Computed values

Compound & Method & Remark & Result & measured \\
\hline
hexagonal Ru(10$\bar{1}$0)/orthorhombic YSi(010) interface, coincidence cell 2 & r²SCAN+rVV10 & - & work of separation W$_{sep}$ 4.19 J/m2; d$_{min}$ (film–substrate) 2.44 Å; ΔΦ (Ru relative to YSi) 2.36 eV & - \\
CrB-type NiB(110)/double perovskite Ca$_{3}$WO$_{6}$(10$\bar{1}$) interface & r²SCAN+rVV10 & this method failed a lab check: work of separation & work of separation W$_{sep}$ 1.57 J/m2 & - \\
cubic ScPt(110)/cubic CeO$_{2}$(111) interface & r²SCAN+rVV10 & this method failed a lab check: work of separation & work of separation W$_{sep}$ 2.15 J/m2 & - \\
rhombohedral RbHoO$_{2}$(0001)/InSe(0001) [P6$_{3}$/mmc] interface & r²SCAN+rVV10 & - & work of separation W$_{sep}$ 0.294 J/m2; d$_{min}$ (film–substrate) 3.64 Å; interface dipole -2.64 eV & - \\
fluorite-type NiSi$_{2}$(111)/rhombohedral B$_{13}$C$_{2}$(0001) interface & r²SCAN+rVV10 & - & work of separation W$_{sep}$ 2.83 J/m2; d$_{min}$ (film–substrate) 1.90 Å; ΔΦ (NiSi$_{2}$ relative to B$_{13}$C$_{2}$) -0.496 eV & - \\
rock-salt MgO(100)/tetragonal Hg$_{2}$GeSe$_{4}$(001) interface & r²SCAN+rVV10 & - & work of separation W$_{sep}$ 0.422 J/m2; d$_{min}$ (film–substrate) 2.48 Å; interface dipole -0.592 eV & - \\
hexagonal MoC(11$\bar{2}$0)/fluorite-type NiSi$_{2}$(111) interface & r²SCAN+rVV10 & - & work of separation W$_{sep}$ 3.09 J/m2; d$_{min}$ (film–substrate) 1.83 Å; ΔΦ (MoC relative to NiSi$_{2}$) -0.384 eV & - \\
Ag(001) on KBr(001) (rock salt structure) & r²SCAN+rVV10 & this method failed a lab check: a work of adhesion's change between two substrates & work of separation W$_{sep}$ 0.390 J/m2; work of adhesion (lesser of the work of separation and twice the metal surface energy) 0.387 J/m2; equilibrium contact angle 135 deg & - \\
Fm-3m MgSe(100) on P63/mmc WSe2(0001) & r²SCAN+rVV10 & - & work of separation W$_{sep}$ 0.305 J/m2; d$_{min}$ (film–substrate) 3.64 Å; interface dipole -0.134 eV & - \\
Im-3m Na(111) on P-3m1 Sc2C(0001) & r²SCAN+rVV10 & - & work of separation W$_{sep}$ 0.998 J/m2; d$_{min}$ (film–substrate) 3.43 Å; ΔΦ (Na relative to Sc$_{2}$C) -1.59 eV & - \\
monoclinic Y₂GeO₅(20-1)/tetragonal Cu₂ZnGeS₄(110) interface & r²SCAN+rVV10 & - & work of separation W$_{sep}$ 0.767 J/m2; d$_{min}$ (film–substrate) 1.86 Å; interface dipole -0.953 eV & - \\
Cu(001)/MgO(001) interface & r²SCAN+rVV10 & this method failed a lab check: a work of adhesion's change between two substrates & work of separation W$_{sep}$ 0.760 J/m2; work of adhesion (lesser of the work of separation and twice the metal surface energy) 0.763 J/m2; equilibrium contact angle 128 deg & Cu on MgO: work of adhesion 1.92 J/m² ((100) face, 298 K, solid Cu film, assumes film roughness factor 1.14, adsorption calorimetry) \\
P21/m ZrS3(001) on R-3m Bi2Te3(0001) & r²SCAN+rVV10 & - & work of separation W$_{sep}$ 0.279 J/m2; d$_{min}$ (film–substrate) 3.75 Å; interface dipole -0.0359 eV & - \\
hexagonal Zr(10$\bar{1}$0)/α-ThSiO$_{4}$(110) interface & r²SCAN+rVV10 & this method failed a lab check: work of separation & work of separation W$_{sep}$ 1.88 J/m2 & - \\
P6/mmm La10Si8O3(10-10) on R32 Ni3Se2(01-12) & r²SCAN+rVV10 & - & work of separation W$_{sep}$ 2.10 J/m2; d$_{min}$ (film–substrate) 2.23 Å; ΔΦ (La$_{10}$Si$_{8}$O$_{3}$ relative to Ni$_{3}$Se$_{2}$) -1.89 eV & - \\
tetragonal Mo$_{2}$B(001)/perovskite YScO$_{3}$(100) interface & r²SCAN+rVV10 & this method failed a lab check: work of separation & work of separation W$_{sep}$ 2.03 J/m2 & - \\
monoclinic Hf$_{2}$Te(001)/fcc Cu(110) interface, coincidence cell 4 & r²SCAN+rVV10 & - & work of separation W$_{sep}$ 2.05 J/m2; d$_{min}$ (film–substrate) 2.48 Å; ΔΦ (Hf$_{2}$Te relative to Cu) -1.15 eV & - \\
orthorhombic SrGd$_{2}$O$_{4}$(001)/cubic Sc$_{4}$C$_{3}$(110) interface & r²SCAN+rVV10 & - & work of separation W$_{sep}$ 1.63 J/m2; d$_{min}$ (film–substrate) 2.00 Å; interface dipole -1.26 eV & - \\
hexagonal Mg(10$\bar{1}$1)/orthorhombic Ag$_{2}$SO$_{4}$(011) interface & r²SCAN+rVV10 & this method failed a lab check: work of separation & work of separation W$_{sep}$ 2.00 J/m2 & - \\
Ag(001)/Ti-terminated Ti$_{2}$SC(0001) interface & r²SCAN+rVV10 & - & work of separation W$_{sep}$ 3.28 J/m2; work of adhesion (lesser of the work of separation and twice the metal surface energy) 2.59 J/m2; equilibrium contact angle 0 deg; interfacial distance 2.31 Å & - \\
fcc Au(100)/sulvanite-type Cu$_{3}$TaTe$_{4}$(110) interface, coincidence cell 4 & r²SCAN+rVV10 & this method failed a lab check: work of separation & work of separation W$_{sep}$ 0.946 J/m2 & - \\
cubic GaAs(110)/orthorhombic ScAlN$_{2}$(110) [wurtzite (10-10)] interface & r²SCAN+rVV10 & - & work of separation W$_{sep}$ 1.06 J/m2; d$_{min}$ (film–substrate) 1.92 Å; interface dipole 1.80 eV & - \\
rhombohedral SrZrN$_{2}$(10$\bar{1}$4)/cubic Rb$_{2}$PbCl$_{6}$(110) interface & r²SCAN+rVV10 & - & work of separation W$_{sep}$ 1.01 J/m2; d$_{min}$ (film–substrate) 2.74 Å; interface dipole -3.07 eV & - \\
hexagonal MnTe(11$\bar{2}$0)/cubic BP(110) interface & r²SCAN+rVV10 & - & work of separation W$_{sep}$ 0.782 J/m2; d$_{min}$ (film–substrate) 2.30 Å; interface dipole -0.506 eV & - \\